DFT results

Formula  Symmetry  Case  experimental value  Theory  Remark  Result
trigonal As1 B3 P1 Sb1  P3m1, No. 156  -  -  PBEsol on HSE06 bands + spin-orbit coupling  -  spherically averaged electron mobility μn (300 K) 872.5 cm² V⁻¹ s⁻¹; electron mobility (⊥ c, 300 K) 889.0 cm² V⁻¹ s⁻¹; c-axis component of the electron mobility tensor at 300 K 839.7 cm² V⁻¹ s⁻¹; electron mobility μe in the loading direction at T = 300 K 839.7 cm² V⁻¹ s⁻¹; average μe perpendicular to the stress direction at T = 300 K 889.0 cm² V⁻¹ s⁻¹; hole mobility at 300 K averaged over x, y and z 2206 cm² V⁻¹ s⁻¹
B1 MgO  -  -1% uniaxial strain along [001]  unstrained MgO (Fm-3m): electron mobility = 10 cm²/(V s)  PBEsol on HSE06 bands + spin-orbit coupling  -  spherically averaged electron mobility μn (300 K) 315.5 cm² V⁻¹ s⁻¹; electron mobility μe in the loading direction at T = 300 K 314.8 cm² V⁻¹ s⁻¹; average μe perpendicular to the stress direction at T = 300 K 315.9 cm² V⁻¹ s⁻¹
trigonal Ge1 Si7  P3m1, No. 156  -0.5% biaxial strain in the (10-10) plane  -  PBEsol on HSE06 bands + spin-orbit coupling  -  spherically averaged electron mobility μn (300 K) 682.0 cm² V⁻¹ s⁻¹; 300 K electron mobility averaged within the strain plane 373.3 cm² V⁻¹ s⁻¹; cross-plane electron mobility (normal to the strained plane, 300 K) 1300 cm² V⁻¹ s⁻¹
hexagonal Mg1 O2 Zn1  P-6m2, No. 187  +1% biaxial strain in the (10-10) plane  -  PBEsol on HSE06 bands + spin-orbit coupling  -  spherically averaged electron mobility μn (300 K) 195.3 cm² V⁻¹ s⁻¹; 300 K electron mobility averaged within the strain plane 190.9 cm² V⁻¹ s⁻¹; cross-plane electron mobility (normal to the strained plane, 300 K) 204.1 cm² V⁻¹ s⁻¹
orthorhombic Al1 Ga1 N3 Sc1  Imm2, No. 44  -3% biaxial strain in the (001) plane  -  PBEsol on HSE06 bands + spin-orbit coupling  -  spherically averaged electron mobility μn (300 K) 219.3 cm² V⁻¹ s⁻¹; 300 K electron mobility averaged within the strain plane 152.1 cm² V⁻¹ s⁻¹; cross-plane electron mobility (normal to the strained plane, 300 K) 353.7 cm² V⁻¹ s⁻¹; hole mobility at 300 K averaged over x, y and z 99.24 cm² V⁻¹ s⁻¹; μh (strain-plane average, 300 K) 109.8 cm² V⁻¹ s⁻¹; hole drift mobility perpendicular to the plane of strain (T = 300 K) 78.08 cm² V⁻¹ s⁻¹
rutile SnO2  -  -  electron mobility = 260 cm²/(V s) (approximate), electron mobility = 260 cm²/(V s), electron mobility = 255 cm²/(V s) (cassiterite, lattice mobility)  PBEsol on HSE06 bands + spin-orbit coupling  -  spherically averaged electron mobility μn (300 K) 379.6 cm² V⁻¹ s⁻¹; electron mobility (⊥ c, 300 K) 327.6 cm² V⁻¹ s⁻¹; c-axis component of the electron mobility tensor at 300 K 483.5 cm² V⁻¹ s⁻¹; 300 K electron mobility averaged within the strain plane 405.6 cm² V⁻¹ s⁻¹; cross-plane electron mobility (normal to the strained plane, 300 K) 327.6 cm² V⁻¹ s⁻¹
trigonal Al1 B1 N1 P1  P3m1, No. 156  at 5 GPa  -  PBEsol on HSE06 bands + spin-orbit coupling  -  spherically averaged electron mobility μn (300 K) 388.4 cm² V⁻¹ s⁻¹; electron mobility (⊥ c, 300 K) 326.2 cm² V⁻¹ s⁻¹; c-axis component of the electron mobility tensor at 300 K 512.8 cm² V⁻¹ s⁻¹; hole mobility at 300 K averaged over x, y and z 202.7 cm² V⁻¹ s⁻¹; basal-plane μp at 300 K 277.8 cm² V⁻¹ s⁻¹; μh along c at 300 K 52.53 cm² V⁻¹ s⁻¹
tetragonal Ba1 Mg2 P2  I4/mmm, No. 139  -  -  PBEsol on HSE06 bands + spin-orbit coupling  -  spherically averaged electron mobility μn (300 K) 100.5 cm² V⁻¹ s⁻¹; electron mobility (⊥ c, 300 K) 98.46 cm² V⁻¹ s⁻¹; c-axis component of the electron mobility tensor at 300 K 104.6 cm² V⁻¹ s⁻¹; hole mobility at 300 K averaged over x, y and z 31.94 cm² V⁻¹ s⁻¹; basal-plane μp at 300 K 23.81 cm² V⁻¹ s⁻¹; μh along c at 300 K 48.19 cm² V⁻¹ s⁻¹
cubic Ga1 Ir1 Li1 Nb1  F-43m, No. 216  -  -  PBEsol on HSE06 bands + spin-orbit coupling  -  spherically averaged electron mobility μn (300 K) 417.6 cm² V⁻¹ s⁻¹; hole mobility at 300 K averaged over x, y and z 541.1 cm² V⁻¹ s⁻¹
trigonal H1 N1 Sr2  P-3m1, No. 164  -  -  PBEsol on HSE06 bands + spin-orbit coupling  -  spherically averaged electron mobility μn (300 K) 65.22 cm² V⁻¹ s⁻¹; electron mobility (⊥ c, 300 K) 75.07 cm² V⁻¹ s⁻¹; c-axis component of the electron mobility tensor at 300 K 45.51 cm² V⁻¹ s⁻¹
monoclinic Hf1 S3  P2_1/m, No. 11  -  -  PBEsol on HSE06 bands + spin-orbit coupling  -  spherically averaged electron mobility μn (300 K) 59.42 cm² V⁻¹ s⁻¹; electron mobility μe in the loading direction at T = 300 K 120.0 cm² V⁻¹ s⁻¹; average μe perpendicular to the stress direction at T = 300 K 29.14 cm² V⁻¹ s⁻¹; hole mobility at 300 K averaged over x, y and z 25.50 cm² V⁻¹ s⁻¹; 300 K mobility of holes in the loading direction 49.89 cm² V⁻¹ s⁻¹; μp (⊥ stress, avg., 300 K) 13.29 cm² V⁻¹ s⁻¹
rhombohedral Cd2 S1 Se1  R3m, No. 160  -  -  PBEsol on HSE06 bands + spin-orbit coupling  doubtful  spherically averaged electron mobility μn (300 K) 541.1 cm² V⁻¹ s⁻¹; electron mobility (⊥ c, 300 K) 545.6 cm² V⁻¹ s⁻¹; c-axis component of the electron mobility tensor at 300 K 532.0 cm² V⁻¹ s⁻¹; 300 K electron mobility averaged within the strain plane 545.6 cm² V⁻¹ s⁻¹; cross-plane electron mobility (normal to the strained plane, 300 K) 532.0 cm² V⁻¹ s⁻¹; hole mobility at 300 K averaged over x, y and z 52.35 cm² V⁻¹ s⁻¹
rock-salt CdS  -  -0.5% uniaxial strain along [111]  unstrained CdS (P63mc): electron mobility = 0.034 m²/(V s), or 340 cm²/(V s) (300 K, pure)  PBEsol on HSE06 bands + spin-orbit coupling  -  spherically averaged electron mobility μn (300 K) 198.9 cm² V⁻¹ s⁻¹; electron mobility μe in the loading direction at T = 300 K 199.3 cm² V⁻¹ s⁻¹; average μe perpendicular to the stress direction at T = 300 K 198.7 cm² V⁻¹ s⁻¹
orthorhombic In1 N4 Sc1 Y2  Pmmm, No. 47  at 5 GPa  -  PBEsol on HSE06 bands + spin-orbit coupling  -  spherically averaged electron mobility μn (300 K) 348.4 cm² V⁻¹ s⁻¹
TiSiC2  R3m  +0.5% uniaxial strain along [0001]  -  PBEsol on HSE06 bands + spin-orbit coupling  doubtful  spherically averaged electron mobility μn (300 K) 78.49 cm² V⁻¹ s⁻¹; electron mobility μe in the loading direction at T = 300 K 65.65 cm² V⁻¹ s⁻¹; average μe perpendicular to the stress direction at T = 300 K 84.91 cm² V⁻¹ s⁻¹
trigonal Hf1 N2 Zn1  P3m1, No. 156  -  -  PBEsol on HSE06 bands + spin-orbit coupling  -  spherically averaged electron mobility μn (300 K) 27.51 cm² V⁻¹ s⁻¹; electron mobility (⊥ c, 300 K) 33.76 cm² V⁻¹ s⁻¹; c-axis component of the electron mobility tensor at 300 K 15.00 cm² V⁻¹ s⁻¹; electron mobility μe in the loading direction at T = 300 K 15.00 cm² V⁻¹ s⁻¹; average μe perpendicular to the stress direction at T = 300 K 33.76 cm² V⁻¹ s⁻¹; hole mobility at 300 K averaged over x, y and z 126.1 cm² V⁻¹ s⁻¹
cubic Ga1 Li1 Pd1 Ti1  F-43m, No. 216  -  -  PBEsol on HSE06 bands + spin-orbit coupling  -  spherically averaged electron mobility μn (300 K) 31.45 cm² V⁻¹ s⁻¹; hole mobility at 300 K averaged over x, y and z 62.98 cm² V⁻¹ s⁻¹
tetragonal Ge1 Si1  P-4m2, No. 115  +1% uniaxial strain along [100]  -  PBEsol on HSE06 bands + spin-orbit coupling  doubtful  spherically averaged electron mobility μn (300 K) 1154 cm² V⁻¹ s⁻¹; electron mobility μe in the loading direction at T = 300 K 1814 cm² V⁻¹ s⁻¹; average μe perpendicular to the stress direction at T = 300 K 824.0 cm² V⁻¹ s⁻¹; hole mobility at 300 K averaged over x, y and z 1828 cm² V⁻¹ s⁻¹; 300 K mobility of holes in the loading direction 732.5 cm² V⁻¹ s⁻¹; μp (⊥ stress, avg., 300 K) 2376 cm² V⁻¹ s⁻¹
tetragonal Al1 B1 N2  P-4m2, No. 115  -  -  PBEsol on HSE06 bands + spin-orbit coupling  -  spherically averaged electron mobility μn (300 K) 669.4 cm² V⁻¹ s⁻¹; electron mobility (⊥ c, 300 K) 788.9 cm² V⁻¹ s⁻¹; c-axis component of the electron mobility tensor at 300 K 430.5 cm² V⁻¹ s⁻¹; hole mobility at 300 K averaged over x, y and z 93.03 cm² V⁻¹ s⁻¹; basal-plane μp at 300 K 106.2 cm² V⁻¹ s⁻¹
trigonal Al2 As1 B1 P2  P3m1, No. 156  -  -  PBEsol on HSE06 bands + spin-orbit coupling  -  spherically averaged electron mobility μn (300 K) 407.0 cm² V⁻¹ s⁻¹; electron mobility (⊥ c, 300 K) 433.1 cm² V⁻¹ s⁻¹; c-axis component of the electron mobility tensor at 300 K 354.7 cm² V⁻¹ s⁻¹; hole mobility at 300 K averaged over x, y and z 234.5 cm² V⁻¹ s⁻¹; basal-plane μp at 300 K 332.6 cm² V⁻¹ s⁻¹; μh along c at 300 K 38.32 cm² V⁻¹ s⁻¹
cubic K1 Na2 Sb1  Fm-3m, No. 225  -  -  PBEsol on HSE06 bands + spin-orbit coupling  -  spherically averaged electron mobility μn (300 K) 504.8 cm² V⁻¹ s⁻¹; hole mobility at 300 K averaged over x, y and z 38.79 cm² V⁻¹ s⁻¹
rhombohedral Ca1 Cd1 O2  R-3m, No. 166  -  -  PBEsol on HSE06 bands + spin-orbit coupling  -  spherically averaged electron mobility μn (300 K) 198.8 cm² V⁻¹ s⁻¹; electron mobility (⊥ c, 300 K) 195.6 cm² V⁻¹ s⁻¹; c-axis component of the electron mobility tensor at 300 K 205.3 cm² V⁻¹ s⁻¹
cubic Ir1 Mg1 Tl1 Zr1  F-43m, No. 216  -  -  PBEsol on HSE06 bands + spin-orbit coupling  -  spherically averaged electron mobility μn (300 K) 40.92 cm² V⁻¹ s⁻¹; hole mobility at 300 K averaged over x, y and z 137.8 cm² V⁻¹ s⁻¹
tetragonal Be1 Ge1 Os1  I4mm, No. 107  -  -  PBEsol on HSE06 bands + spin-orbit coupling  -  spherically averaged electron mobility μn (300 K) 182.9 cm² V⁻¹ s⁻¹; electron mobility (⊥ c, 300 K) 143.4 cm² V⁻¹ s⁻¹; c-axis component of the electron mobility tensor at 300 K 261.8 cm² V⁻¹ s⁻¹; hole mobility at 300 K averaged over x, y and z 506.5 cm² V⁻¹ s⁻¹; basal-plane μp at 300 K 405.8 cm² V⁻¹ s⁻¹; μh along c at 300 K 707.9 cm² V⁻¹ s⁻¹